Simulation summary

[LAK on r²SCAN geometries] amorphous InGaZnO4 of low density (5.53 g/cm³), Zn atom (bonded to 4 O at 1.86 to 2.13 Å), defect-free, quenched sample 5 (remark: such values missed their lab check; a learned potential made the glass; the sign means little, as η is near 1): ⁶⁷Zn quadrupolar coupling constant C_Q = 27.3 MHz